{"formula": "IrF6 on H-precovered Ir(211) (5.5 H/nm²)", "case": "supercell area of 1.09 nm²", "xc": "r²SCAN+rVV10//rev-vdW-DF2", "remark": "the same calculation in rev-vdW-DF2 missed its lab check on clean surfaces", "adsorption energy (negative if bound) [eV]": -2.55}